Computed values

h-BN (P6$_3$/mmc, #194), B-Be pair (BN–BeB), at the measured lattice, charge +3, atom: Be with 3 N at 1.73 to 1.78 Å and 1 B at 2.00 Å, part of the defect by r²SCAN ΔSCF (remark: such values missed their lab check, which had only other elements; functionals differ on Be's initial-state shifts) => initial-state contribution to the Be 1s core-level shift relative to substitutional Be on the B site in charge state -1 8.64 eV, core-hole screening contribution to the Be 1s binding-energy shift with respect to substitutional Be_B with charge -1 -0.64 eV
diamond (C), B-Be pair (BC–BeC), charge -1, atom: Be with 3 C at 1.60 Å and 1 B at 2.02 Å, part of the defect by r²SCAN ΔSCF (remark: such values missed their lab check, which had only other elements; one k-point can split like atoms by about 0.3 eV; functionals differ on Be's initial-state shifts) => initial-state contribution to the Be 1s core-level shift relative to substitutional Be on the C site in charge state -2 2.99 eV, core-hole screening contribution to the Be 1s binding-energy shift with respect to substitutional Be_C with charge -2 -0.02 eV